Simulation summary

| crystal | space group | case | theory | Λ_median of heat-carrying phonons [nm] | thermal-conductivity-weighted median phonon group velocity [km s⁻¹] | median τph (heat carriers) [ps] |
|---|---|---|---|---|---|---|
| ScInIrO6 | P-31c | at 600 K | DFT-r2SCAN | 27 | 2.8 | 9.6 |
| CuZnW2O8 | P1, no. 1 | 600 K | DFT-r2SCAN | 9.1 | 2.5 | 3.4 |
| Mn2PdO6 | C2/m, no. 12 | 600 K | r2SCAN+U+rVV10 | 41 | 4.5 | 8.9 |
| Rb2MnO3 | Cmcm | at 300 K | r2SCAN+U | 4.0 | 3.0 | 0.93 |